Relaxed structures from a DFT study of As on Si's site at the C core of the basal 90° Shockley partial in SiC (P63mc)

They can include metastable forms and reference structures, such as a clean host or a free molecule. Learned potentials proposed many of the starting structures, and made any amorphous part.

The defect in the dipole's cell (AsC448Si447, charge +1), relaxed in r2SCAN:
896
Lattice="19.5304 -20.1947 -1.4829 17.7455 20.1947 1.5496 0 0 12.3107" pbc="T T T"
C 7.011 -2.98 -0.081
Si 5.326 -2.253 -0.102
C 19.104 -17.97 -0.037
Si 20.9 -17.345 -0.037
C 20.984 -15.451 -0.012
C 15.689 -15.425 -0.016
Si 17.463 -14.802 -0.01
Si 22.775 -14.826 -0.005
C 17.5 -12.908 0.012
C 22.815 -12.921 0.022
Si 15.737 -12.278 0.013
Si 21.042 -12.286 0.02
Si 26.388 -12.312 0.046
C 10.428 -10.415 0.024
C 15.737 -10.397 0.033
C 21.053 -10.391 0.04
Si 13.965 -9.783 0.034
Si 19.273 -9.761 0.041
Si 24.619 -9.747 0.049
C 8.647 -7.952 0.005
Si 10.42 -7.363 0.039
C 31.813 -5.316 0.026
Si 6.929 -4.858 -0.03
Si 28.179 -4.574 0.036
C 33.736 -2.811 -0.01
C 28.169 -2.6 0.001
Si 31.967 -2.149 -0.025
C 26.399 -10.396 0.052
C 13.943 -7.902 0.053
C 19.251 -7.864 0.061
C 24.616 -7.83 0.065
C 29.973 -7.824 0.051
Si 15.699 -7.262 0.062
Si 21.024 -7.231 0.067
Si 26.399 -7.176 0.067
C 10.411 -5.507 0.063
C 15.646 -5.376 0.087
C 20.968 -5.339 0.089
C 26.384 -5.255 0.081
Si 12.141 -4.825 0.088
Si 17.396 -4.729 0.092
Si 22.739 -4.693 0.096
C 12.084 -2.935 0.133
C 17.279 -2.836 0.117
C 22.62 -2.799 0.127
Si 15.489 -2.219 0.13
Si 20.795 -2.187 0.121
Si 26.225 -2.075 0.133
C 20.575 -0.304 0.14
Si 18.771 0.323 0.131
Si 10.331 -2.397 0.182
C 15.255 -0.335 0.153
Si 13.433 0.282 0.204
Si 24.047 0.369 0.197
C 25.841 -0.22 0.302
C 9.898 -0.571 0.458
C 8.311 -0.558 1.101
C 29.621 -0.194 1.301
C 4.437 -2.876 1.447
Si 7.887 -2.389 1.445
Si 2.71 -2.214 1.449
C 2.932 -0.318 1.409
Si 4.756 0.295 1.365
Si 31.411 0.386 1.423
C 4.938 2.184 1.428
Si 6.774 2.771 1.439
Si 18.244 -17.333 1.504
C 23.657 -15.471 1.53
C 18.329 -15.441 1.525
Si 14.833 -14.778 1.526
Si 20.11 -14.812 1.53
C 14.857 -12.894 1.549
Si 7.764 -7.354 1.539
C 7.778 -5.495 1.521
C 30.999 -2.758 1.528
Si 34.669 -2.185 1.523
Si 29.208 -2.05 1.499
C 34.881 -0.291 1.486
Si 36.683 0.333 1.498
C 31.587 2.275 1.496
Si 33.36 2.881 1.509
Si 28.166 3.02 1.524
C 6.82 4.677 1.493
C 28.178 4.869 1.54
Si 29.948 5.45 1.538
Si 10.429 10.44 1.544
C 15.799 12.31 1.529
C 21.098 12.283 1.533
Si 17.583 12.931 1.527
Si 22.868 12.884 1.535
Si 12.241 12.976 1.528
C 17.644 14.824 1.504
C 22.907 14.763 1.51
Si 14.098 15.486 1.501
Si 19.432 15.451 1.499
C 19.555 17.349 1.467
Si 17.809 17.996 1.468
C 20.152 -12.913 1.554
C 25.488 -12.945 1.577
Si 13.092 -12.274 1.55
Si 18.383 -12.284 1.555
Si 23.712 -12.294 1.567
C 13.088 -10.406 1.568
C 18.389 -10.394 1.575
C 23.726 -10.389 1.584
Si 11.314 -9.81 1.566
Si 16.615 -9.767 1.576
Si 21.943 -9.754 1.583
Si 27.291 -9.745 1.594
C 11.302 -7.945 1.577
C 16.589 -7.876 1.597
C 21.928 -7.851 1.602
C 27.296 -7.818 1.602
Si 13.056 -7.302 1.593
Si 18.354 -7.244 1.603
Si 23.707 -7.209 1.608
Si 29.079 -7.169 1.589
C 13.02 -5.425 1.62
C 18.295 -5.356 1.627
C 23.665 -5.31 1.628
C 29.092 -5.235 1.576
Si 9.539 -4.923 1.605
Si 14.755 -4.755 1.63
Si 20.056 -4.714 1.632
Si 30.924 -4.659 1.562
Si 25.446 -4.645 1.631
C 10.51 2.086 1.649
C 21.249 2.229 1.647
C 26.43 2.39 1.639
Si 12.305 2.773 1.649
Si 17.703 2.838 1.641
Si 22.987 2.876 1.646
C 12.237 4.673 1.605
C 17.614 4.726 1.612
C 22.921 4.761 1.611
Si 8.626 5.29 1.561
Si 14.022 5.334 1.604
Si 19.38 5.365 1.608
Si 24.663 5.43 1.596
C 8.636 7.22 1.555
C 13.991 7.24 1.579
C 19.339 7.258 1.584
C 24.642 7.301 1.577
C 29.954 7.32 1.558
Si 12.204 7.867 1.57
Si 17.558 7.88 1.579
Si 22.868 7.893 1.579
Si 28.18 7.919 1.562
C 12.206 9.779 1.55
C 17.55 9.771 1.557
C 22.855 9.766 1.562
Si 15.775 10.408 1.551
Si 21.087 10.395 1.556
Si 26.396 10.377 1.566
C 9.554 -3.089 1.667
C 14.652 -2.861 1.663
C 19.934 -2.821 1.657
C 25.351 -2.745 1.669
Si 12.874 -2.259 1.688
Si 18.129 -2.201 1.658
Si 23.487 -2.156 1.67
C 17.919 -0.317 1.671
C 23.218 -0.279 1.722
Si 16.109 0.31 1.684
Si 21.419 0.338 1.683
C 15.938 2.202 1.651
C 12.577 -0.378 1.766
Si 10.708 0.192 1.899
Si 26.623 0.544 1.883
Si 7.488 0.211 2.752
Si 28.833 0.548 2.805
C 5.621 -0.36 2.874
C 19.104 -17.97 3.04
Si 20.9 -17.345 3.041
Si 6.931 -4.855 3.045
C 7.01 -2.98 2.993
Si 5.329 -2.253 2.973
C 32.238 -0.263 2.975
Si 2.072 0.322 2.957
Si 34.036 0.349 3.02
C 7.685 2.106 2.967
C 2.241 2.213 2.98
C 34.206 2.239 3.046
C 29.008 2.395 3.041
Si 4.053 2.828 2.975
Si 30.767 2.943 3.043
Si 5.929 5.335 3.034
C 14.976 14.841 3.044
C 20.288 14.807 3.043
Si 22.066 15.42 3.041
Si 16.777 15.465 3.039
C 16.896 17.363 3.012
C 20.984 -15.451 3.065
C 15.689 -15.425 3.061
Si 17.463 -14.802 3.067
Si 22.775 -14.826 3.073
C 17.5 -12.908 3.09
C 22.815 -12.921 3.1
Si 15.737 -12.278 3.091
Si 21.042 -12.286 3.098
Si 26.388 -12.312 3.123
C 10.428 -10.416 3.101
C 15.737 -10.397 3.111
C 21.053 -10.391 3.118
C 26.399 -10.396 3.129
Si 13.964 -9.782 3.111
Si 19.273 -9.761 3.118
Si 24.619 -9.746 3.127
C 8.648 -7.952 3.083
C 13.942 -7.901 3.129
C 19.251 -7.864 3.139
C 24.616 -7.83 3.143
C 29.973 -7.824 3.129
Si 10.42 -7.361 3.115
Si 15.699 -7.261 3.139
Si 21.024 -7.231 3.145
Si 26.399 -7.176 3.144
C 10.412 -5.509 3.14
C 31.813 -5.316 3.104
Si 28.179 -4.574 3.114
C 33.736 -2.811 3.068
C 28.169 -2.6 3.079
Si 31.967 -2.149 3.053
Si 9.543 2.697 3.139
C 9.528 4.627 3.118
C 14.935 4.71 3.149
C 25.545 4.832 3.136
C 30.812 4.817 3.071
Si 11.321 5.3 3.133
Si 16.711 5.355 3.146
Si 22.03 5.381 3.146
Si 27.3 5.465 3.09
C 11.31 7.221 3.111
C 16.671 7.252 3.121
C 21.995 7.267 3.122
C 27.294 7.327 3.099
Si 9.53 7.868 3.095
Si 14.885 7.874 3.115
Si 20.219 7.883 3.119
Si 25.519 7.911 3.112
C 9.537 9.789 3.083
C 14.882 9.773 3.093
C 20.206 9.767 3.098
C 25.51 9.773 3.106
Si 13.104 10.418 3.087
Si 18.437 10.403 3.092
Si 23.736 10.383 3.099
C 13.126 12.329 3.069
C 18.457 12.299 3.069
C 23.738 12.259 3.079
Si 14.919 12.945 3.065
Si 20.232 12.917 3.068
C 15.645 -5.376 3.164
C 20.968 -5.339 3.167
C 26.384 -5.255 3.159
Si 12.14 -4.822 3.163
Si 17.395 -4.729 3.169
Si 22.739 -4.693 3.174
C 12.083 -2.935 3.212
C 17.278 -2.835 3.194
C 22.62 -2.799 3.204
Si 10.322 -2.407 3.235
Si 15.486 -2.219 3.204
Si 20.794 -2.187 3.199
Si 26.225 -2.075 3.211
C 15.255 -0.334 3.232
C 20.575 -0.304 3.218
Si 18.771 0.323 3.208
C 13.245 2.171 3.2
C 18.605 2.215 3.184
C 23.866 2.26 3.192
Si 15.022 2.82 3.185
Si 20.358 2.851 3.181
Si 25.57 2.97 3.175
C 20.275 4.737 3.152
Si 13.432 0.282 3.277
Si 24.047 0.369 3.274
C 25.841 -0.22 3.379
C 9.897 -0.575 3.532
C 8.31 -0.558 4.18
C 29.621 -0.194 4.379
Si 4.756 0.295 4.441
C 4.436 -2.876 4.523
Si 7.886 -2.389 4.516
Si 2.71 -2.213 4.526
C 2.932 -0.318 4.487
Si 31.411 0.386 4.5
C 4.938 2.184 4.506
Si 6.775 2.771 4.515
C 19.555 17.349 4.545
Si 17.809 17.996 4.545
C 18.008 19.891 4.518
Si 18.244 -17.333 4.582
C 23.657 -15.471 4.608
C 18.329 -15.441 4.603
Si 14.833 -14.778 4.604
Si 20.11 -14.812 4.608
C 14.857 -12.894 4.626
C 20.152 -12.913 4.632
Si 13.092 -12.274 4.628
Si 18.383 -12.284 4.633
Si 23.712 -12.294 4.644
C 13.088 -10.406 4.645
Si 11.314 -9.81 4.643
Si 7.764 -7.355 4.614
C 7.779 -5.496 4.598
Si 30.924 -4.659 4.64
C 30.999 -2.758 4.606
Si 34.669 -2.185 4.6
Si 29.208 -2.05 4.577
C 34.881 -0.291 4.564
Si 36.683 0.333 4.575
C 31.586 2.275 4.574
Si 33.36 2.881 4.587
Si 28.166 3.02 4.602
C 6.82 4.677 4.571
C 28.178 4.869 4.618
Si 8.625 5.291 4.638
Si 29.948 5.449 4.615
C 8.636 7.22 4.633
C 29.954 7.32 4.636
Si 12.204 7.867 4.647
Si 28.18 7.919 4.64
C 12.206 9.779 4.628
C 17.55 9.771 4.635
C 22.855 9.766 4.64
Si 10.429 10.44 4.621
Si 15.775 10.408 4.628
Si 21.087 10.395 4.633
Si 26.397 10.377 4.643
C 15.799 12.31 4.607
C 21.099 12.283 4.611
Si 17.583 12.931 4.604
Si 22.869 12.884 4.612
Si 12.241 12.976 4.605
C 17.644 14.824 4.582
C 22.907 14.763 4.588
Si 14.098 15.486 4.579
Si 19.432 15.451 4.577
C 25.488 -12.945 4.654
C 18.389 -10.394 4.653
C 23.725 -10.389 4.661
Si 16.615 -9.767 4.654
Si 21.943 -9.754 4.661
Si 27.291 -9.745 4.672
C 11.303 -7.946 4.654
C 16.589 -7.876 4.674
C 21.928 -7.851 4.68
C 27.296 -7.818 4.679
Si 13.056 -7.302 4.67
Si 18.354 -7.244 4.681
Si 23.707 -7.209 4.685
Si 29.079 -7.169 4.667
C 13.02 -5.425 4.697
C 18.295 -5.355 4.704
C 23.665 -5.31 4.706
C 29.092 -5.235 4.654
Si 9.54 -4.923 4.677
Si 14.755 -4.755 4.707
Si 20.056 -4.714 4.71
Si 25.446 -4.645 4.709
C 9.554 -3.089 4.743
C 14.652 -2.86 4.741
C 19.934 -2.821 4.734
C 25.351 -2.745 4.747
Si 18.129 -2.201 4.734
Si 23.487 -2.156 4.748
C 17.92 -0.317 4.749
C 10.51 2.086 4.727
C 15.938 2.202 4.729
C 21.249 2.229 4.725
C 26.43 2.39 4.716
Si 12.306 2.774 4.725
Si 17.703 2.838 4.719
Si 22.987 2.876 4.724
C 12.237 4.673 4.682
C 17.614 4.726 4.69
C 22.921 4.761 4.689
Si 14.022 5.334 4.681
Si 19.38 5.365 4.686
Si 24.663 5.43 4.674
C 13.991 7.24 4.657
C 19.339 7.258 4.661
C 24.642 7.301 4.655
Si 17.558 7.88 4.656
Si 22.868 7.893 4.657
Si 12.874 -2.259 4.756
C 12.578 -0.378 4.843
C 23.218 -0.278 4.8
Si 16.109 0.31 4.761
Si 21.419 0.338 4.761
Si 10.709 0.192 4.965
Si 26.623 0.544 4.961
Si 7.488 0.211 5.824
Si 28.833 0.548 5.882
Si 5.326 -2.253 6.048
C 5.62 -0.361 5.952
Si 2.071 0.322 6.034
C 7.685 2.105 6.045
C 19.104 -17.97 6.118
Si 20.9 -17.345 6.118
C 20.984 -15.451 6.143
C 15.689 -15.425 6.139
Si 17.463 -14.802 6.145
Si 6.929 -4.858 6.119
C 7.008 -2.983 6.066
C 33.736 -2.811 6.146
Si 31.967 -2.149 6.131
C 32.238 -0.263 6.053
Si 34.036 0.349 6.097
C 2.241 2.213 6.057
C 34.206 2.239 6.123
C 29.008 2.395 6.119
Si 4.053 2.828 6.052
Si 30.767 2.943 6.12
C 30.812 4.817 6.149
Si 5.928 5.335 6.111
C 13.126 12.329 6.147
C 18.457 12.299 6.147
Si 14.919 12.945 6.142
Si 20.232 12.917 6.145
C 14.975 14.841 6.122
C 20.288 14.807 6.121
Si 22.066 15.42 6.117
Si 16.777 15.465 6.117
C 16.896 17.363 6.09
Si 22.775 -14.826 6.15
C 17.5 -12.908 6.167
C 22.815 -12.921 6.177
Si 15.737 -12.278 6.169
Si 21.042 -12.286 6.175
Si 26.388 -12.312 6.201
C 10.428 -10.415 6.179
C 15.737 -10.397 6.188
C 21.052 -10.391 6.195
C 26.399 -10.396 6.207
Si 13.965 -9.783 6.188
Si 19.273 -9.761 6.196
Si 24.619 -9.747 6.205
C 8.647 -7.952 6.16
C 13.942 -7.902 6.206
C 19.251 -7.864 6.216
C 24.616 -7.83 6.221
C 29.973 -7.824 6.207
Si 10.42 -7.365 6.19
Si 15.699 -7.262 6.216
Si 21.024 -7.231 6.222
Si 26.399 -7.176 6.222
C 10.413 -5.51 6.215
C 15.646 -5.376 6.241
C 20.968 -5.339 6.244
C 26.384 -5.255 6.236
C 31.813 -5.316 6.182
Si 12.142 -4.825 6.238
Si 17.396 -4.729 6.247
Si 28.179 -4.574 6.191
C 28.169 -2.601 6.156
Si 9.541 2.701 6.213
C 9.528 4.628 6.196
C 14.936 4.711 6.227
C 20.275 4.737 6.229
C 25.545 4.832 6.214
Si 11.321 5.301 6.21
Si 16.711 5.355 6.223
Si 22.03 5.381 6.223
Si 27.3 5.465 6.168
C 11.31 7.221 6.188
C 16.671 7.252 6.199
C 21.995 7.267 6.2
C 27.294 7.327 6.177
Si 9.53 7.868 6.172
Si 14.885 7.875 6.192
Si 20.219 7.883 6.197
Si 25.519 7.911 6.19
C 9.537 9.789 6.161
C 14.882 9.773 6.171
C 20.206 9.767 6.176
C 25.51 9.773 6.183
Si 13.104 10.418 6.164
Si 18.437 10.403 6.17
Si 23.736 10.383 6.176
C 23.738 12.258 6.156
Si 22.739 -4.693 6.251
C 12.084 -2.934 6.289
C 17.278 -2.836 6.272
C 22.62 -2.799 6.282
Si 10.328 -2.398 6.287
Si 15.489 -2.218 6.278
Si 20.795 -2.187 6.276
Si 26.225 -2.075 6.288
C 15.255 -0.334 6.31
C 20.575 -0.304 6.296
Si 18.771 0.323 6.286
C 13.246 2.172 6.278
C 18.605 2.215 6.262
C 23.866 2.26 6.269
Si 15.023 2.821 6.262
Si 20.358 2.851 6.259
Si 25.57 2.97 6.253
Si 13.433 0.285 6.35
Si 24.047 0.369 6.352
C 25.841 -0.22 6.457
C 9.896 -0.576 6.614
C 8.308 -0.559 7.257
C 29.621 -0.194 7.456
Si 4.754 0.295 7.517
C 4.436 -2.876 7.601
Si 7.862 -2.383 7.586
Si 2.709 -2.214 7.604
C 2.931 -0.318 7.564
C 34.881 -0.291 7.641
Si 31.411 0.386 7.578
C 4.938 2.184 7.583
Si 6.774 2.773 7.591
C 6.82 4.677 7.649
C 19.554 17.349 7.622
Si 17.809 17.996 7.623
C 18.007 19.891 7.596
Si 18.244 -17.333 7.66
C 23.657 -15.471 7.685
C 18.329 -15.441 7.681
Si 14.833 -14.778 7.682
Si 20.11 -14.812 7.686
C 14.857 -12.894 7.704
C 20.152 -12.913 7.71
C 25.488 -12.945 7.732
Si 13.092 -12.274 7.706
Si 18.383 -12.284 7.71
Si 23.712 -12.294 7.722
C 13.088 -10.406 7.723
C 18.389 -10.394 7.73
C 23.725 -10.389 7.739
Si 11.313 -9.81 7.721
Si 16.615 -9.767 7.731
Si 21.943 -9.754 7.739
Si 27.291 -9.745 7.75
C 11.302 -7.944 7.732
Si 7.763 -7.358 7.692
Si 13.058 -7.307 7.746
Si 29.079 -7.169 7.745
C 7.776 -5.497 7.676
C 29.092 -5.235 7.732
Si 30.924 -4.659 7.718
C 30.999 -2.758 7.683
Si 34.669 -2.185 7.678
Si 29.208 -2.05 7.655
Si 36.683 0.333 7.653
C 31.587 2.275 7.651
Si 33.36 2.881 7.665
Si 28.166 3.02 7.68
C 28.178 4.869 7.695
Si 8.625 5.291 7.715
Si 29.948 5.45 7.693
C 8.636 7.22 7.71
C 13.992 7.241 7.734
C 19.339 7.258 7.739
C 24.642 7.301 7.733
C 29.954 7.32 7.714
Si 12.204 7.867 7.725
Si 17.558 7.88 7.734
Si 22.868 7.893 7.735
Si 28.18 7.919 7.717
C 12.206 9.779 7.706
C 17.55 9.771 7.712
C 22.855 9.766 7.718
Si 10.429 10.44 7.699
Si 15.775 10.408 7.706
Si 21.087 10.395 7.711
Si 26.396 10.377 7.72
C 15.799 12.31 7.685
C 21.098 12.283 7.689
Si 17.583 12.931 7.682
Si 22.868 12.884 7.689
Si 12.241 12.976 7.683
C 17.644 14.824 7.66
C 22.906 14.762 7.665
Si 14.098 15.486 7.657
Si 19.432 15.451 7.654
C 16.589 -7.876 7.752
C 21.928 -7.851 7.758
C 27.296 -7.818 7.757
Si 18.354 -7.244 7.758
Si 23.707 -7.209 7.763
C 13.023 -5.428 7.773
C 18.295 -5.355 7.781
C 23.665 -5.31 7.784
Si 9.538 -4.947 7.75
Si 14.759 -4.757 7.784
Si 20.056 -4.714 7.788
Si 25.446 -4.645 7.787
C 9.54 -3.102 7.791
C 14.656 -2.861 7.819
C 19.934 -2.821 7.812
C 25.351 -2.745 7.825
Si 12.891 -2.25 7.816
Si 18.129 -2.201 7.812
Si 23.487 -2.156 7.825
C 17.919 -0.316 7.827
Si 16.11 0.311 7.838
Si 21.419 0.339 7.839
C 10.511 2.094 7.803
C 15.938 2.202 7.806
C 21.249 2.229 7.803
C 26.43 2.39 7.794
Si 12.309 2.779 7.803
Si 17.703 2.839 7.797
Si 22.987 2.876 7.802
C 12.238 4.675 7.76
C 17.614 4.726 7.767
C 22.921 4.761 7.766
Si 14.023 5.335 7.759
Si 19.38 5.365 7.763
Si 24.663 5.43 7.752
C 12.575 -0.376 7.922
C 23.218 -0.279 7.877
Si 10.715 0.216 8.025
Si 26.623 0.544 8.039
Si 7.477 0.215 8.899
C 5.618 -0.36 9.029
Si 28.833 0.548 8.96
C 7.011 -2.979 9.147
Si 5.324 -2.254 9.128
C 32.238 -0.263 9.131
Si 2.071 0.322 9.112
C 7.683 2.106 9.121
C 2.241 2.213 9.135
Si 4.053 2.828 9.13
C 19.104 -17.97 9.196
Si 20.9 -17.345 9.196
C 20.984 -15.451 9.221
C 15.689 -15.425 9.217
Si 17.463 -14.802 9.223
Si 22.775 -14.826 9.228
C 17.5 -12.908 9.245
Si 15.737 -12.278 9.246
C 8.647 -7.951 9.238
Si 6.929 -4.858 9.2
C 33.736 -2.811 9.223
C 28.169 -2.601 9.234
Si 31.967 -2.149 9.208
Si 34.036 0.349 9.175
C 34.206 2.239 9.201
C 29.008 2.395 9.197
Si 30.767 2.943 9.198
C 30.812 4.817 9.226
Si 5.928 5.335 9.189
Si 27.3 5.465 9.245
Si 9.53 7.868 9.25
C 9.537 9.789 9.238
C 14.882 9.773 9.248
Si 13.104 10.418 9.242
Si 18.437 10.403 9.247
C 13.126 12.329 9.225
C 18.457 12.299 9.225
C 23.737 12.258 9.234
Si 14.919 12.945 9.22
Si 20.232 12.917 9.223
C 14.976 14.841 9.199
C 20.288 14.807 9.199
Si 22.066 15.42 9.195
Si 16.777 15.465 9.194
C 16.896 17.363 9.168
C 22.815 -12.921 9.255
Si 21.042 -12.286 9.253
Si 26.388 -12.312 9.279
C 10.428 -10.415 9.257
C 15.737 -10.397 9.266
C 21.052 -10.391 9.273
C 26.399 -10.396 9.285
Si 13.965 -9.783 9.266
Si 19.273 -9.761 9.274
Si 24.619 -9.747 9.282
C 13.942 -7.902 9.285
C 19.251 -7.864 9.294
C 24.616 -7.83 9.298
C 29.973 -7.824 9.285
Si 10.42 -7.366 9.271
Si 15.7 -7.263 9.294
Si 21.024 -7.231 9.3
Si 26.399 -7.176 9.3
C 10.412 -5.502 9.295
C 15.646 -5.376 9.319
C 20.968 -5.339 9.322
C 26.384 -5.255 9.314
C 31.813 -5.316 9.259
Si 12.151 -4.853 9.317
Si 17.397 -4.729 9.325
Si 22.739 -4.693 9.329
Si 28.179 -4.574 9.269
C 17.279 -2.835 9.35
C 18.605 2.215 9.34
C 23.866 2.26 9.347
Si 9.54 2.701 9.294
Si 15.023 2.821 9.34
Si 20.358 2.851 9.336
Si 25.57 2.97 9.331
C 9.528 4.628 9.274
C 14.936 4.711 9.305
C 20.275 4.737 9.307
C 25.545 4.832 9.291
Si 11.321 5.301 9.289
Si 16.711 5.355 9.301
Si 22.03 5.381 9.301
C 11.31 7.221 9.266
C 16.671 7.252 9.276
C 21.995 7.267 9.277
C 27.294 7.327 9.255
Si 14.885 7.875 9.27
Si 20.219 7.883 9.274
Si 25.519 7.911 9.268
C 20.206 9.767 9.253
C 25.51 9.774 9.261
Si 23.736 10.383 9.254
C 12.124 -2.945 9.367
C 22.62 -2.799 9.36
As 10.328 -2.391 9.38
Si 15.49 -2.217 9.359
Si 20.795 -2.187 9.354
Si 26.225 -2.075 9.366
C 15.254 -0.334 9.387
C 20.576 -0.304 9.373
Si 13.434 0.285 9.432
Si 18.772 0.324 9.364
Si 24.047 0.369 9.43
C 13.246 2.172 9.355
C 25.841 -0.22 9.535
C 9.872 -0.52 9.7
C 8.311 -0.554 10.326
C 29.621 -0.194 10.534
C 2.932 -0.318 10.642
Si 4.755 0.295 10.598
Si 18.244 -17.333 10.737
C 4.437 -2.876 10.68
Si 7.857 -2.383 10.679
Si 2.71 -2.214 10.682
Si 29.208 -2.05 10.732
C 34.881 -0.291 10.719
Si 36.683 0.333 10.731
Si 31.411 0.386 10.656
C 4.938 2.184 10.661
C 31.587 2.275 10.729
Si 6.773 2.772 10.67
Si 33.36 2.881 10.742
C 6.82 4.677 10.726
C 17.644 14.824 10.737
C 22.907 14.763 10.743
Si 14.098 15.486 10.735
Si 19.432 15.451 10.732
C 19.555 17.349 10.7
Si 17.809 17.996 10.701
C 18.008 19.891 10.674
C 23.657 -15.471 10.763
C 18.329 -15.441 10.758
Si 14.833 -14.778 10.759
Si 20.11 -14.812 10.763
C 14.857 -12.894 10.782
C 20.152 -12.913 10.787
C 25.488 -12.945 10.81
Si 13.092 -12.274 10.783
Si 18.383 -12.284 10.788
Si 23.712 -12.294 10.8
C 13.088 -10.405 10.801
C 18.389 -10.394 10.808
C 23.725 -10.389 10.817
Si 11.313 -9.81 10.799
Si 16.615 -9.767 10.809
Si 21.943 -9.754 10.816
Si 27.291 -9.745 10.827
C 11.302 -7.944 10.81
C 16.589 -7.876 10.83
C 21.928 -7.851 10.835
C 27.296 -7.818 10.835
Si 7.763 -7.358 10.772
Si 13.058 -7.307 10.828
Si 18.354 -7.244 10.836
Si 23.707 -7.209 10.841
Si 29.079 -7.169 10.822
C 7.776 -5.496 10.754
C 29.092 -5.235 10.81
Si 9.535 -4.943 10.84
Si 30.924 -4.659 10.795
C 30.999 -2.758 10.761
Si 34.669 -2.185 10.756
Si 28.166 3.02 10.757
C 12.237 4.673 10.838
C 17.614 4.726 10.845
C 22.921 4.761 10.844
C 28.178 4.869 10.773
Si 8.625 5.291 10.794
Si 14.022 5.334 10.837
Si 19.38 5.365 10.841
Si 24.663 5.43 10.829
Si 29.948 5.45 10.771
C 8.636 7.22 10.788
C 13.991 7.24 10.812
C 19.339 7.258 10.817
C 24.642 7.301 10.811
C 29.954 7.32 10.791
Si 12.204 7.867 10.803
Si 17.558 7.88 10.812
Si 22.868 7.893 10.812
Si 28.18 7.919 10.795
C 12.206 9.779 10.784
C 17.55 9.771 10.79
C 22.855 9.766 10.795
Si 10.429 10.44 10.777
Si 15.775 10.408 10.784
Si 21.087 10.395 10.789
Si 26.397 10.377 10.799
C 15.799 12.31 10.762
C 21.098 12.283 10.766
Si 17.583 12.931 10.76
Si 22.868 12.884 10.767
Si 12.241 12.976 10.761
C 13.023 -5.428 10.855
C 18.295 -5.355 10.859
C 23.665 -5.31 10.861
Si 14.76 -4.758 10.864
Si 20.056 -4.714 10.865
Si 25.446 -4.645 10.864
C 9.536 -3.092 10.914
C 14.657 -2.862 10.895
C 19.934 -2.821 10.89
C 25.351 -2.745 10.902
Si 12.893 -2.252 10.939
Si 18.129 -2.201 10.89
Si 23.487 -2.156 10.903
C 17.92 -0.316 10.904
Si 16.11 0.311 10.917
Si 21.419 0.339 10.916
C 10.51 2.086 10.882
C 15.938 2.202 10.884
C 21.249 2.229 10.88
C 26.43 2.39 10.872
Si 12.308 2.776 10.881
Si 17.703 2.838 10.874
Si 22.987 2.876 10.879
C 12.575 -0.379 10.998
C 23.218 -0.279 10.955
Si 26.623 0.544 11.116
Si 10.719 0.204 11.155
Si 7.485 0.214 11.99
Si 28.833 0.548 12.038
C 5.621 -0.36 12.106
C 32.238 -0.263 12.208
Si 2.071 0.322 12.19
C 7.685 2.106 12.199
C 2.241 2.213 12.213
Si 4.053 2.828 12.208
C 16.896 17.363 12.245
Si 34.036 0.349 12.253
C 34.206 2.239 12.279
C 29.008 2.395 12.274
Si 30.767 2.943 12.276
C 30.812 4.817 12.304
Si 5.928 5.335 12.267
Si 27.3 5.465 12.323
C 11.31 7.221 12.344
C 27.294 7.327 12.332
Si 9.53 7.868 12.328
Si 14.885 7.874 12.348
Si 25.519 7.911 12.345
C 9.537 9.789 12.316
C 14.882 9.773 12.326
C 20.206 9.767 12.331
C 25.51 9.774 12.339
Si 13.104 10.418 12.32
Si 18.437 10.403 12.325
Si 23.736 10.383 12.332
C 13.126 12.329 12.302
C 18.457 12.299 12.302
C 23.737 12.258 12.312
Si 14.919 12.945 12.298
Si 20.232 12.917 12.301
C 14.976 14.841 12.277
C 20.288 14.807 12.276
Si 22.066 15.42 12.273
Si 16.777 15.465 12.272
C 13.245 2.17 12.433
C 18.605 2.215 12.417
C 23.866 2.26 12.425
Si 9.542 2.699 12.375
Si 15.022 2.821 12.418
Si 20.358 2.851 12.414
Si 25.57 2.97 12.409
C 9.528 4.627 12.351
C 14.935 4.71 12.382
C 20.275 4.737 12.385
C 25.545 4.832 12.369
Si 11.321 5.3 12.367
Si 16.711 5.355 12.379
Si 22.03 5.381 12.379
C 16.671 7.252 12.354
C 21.995 7.267 12.355
Si 20.219 7.883 12.352
C 18.008 19.891 13.752
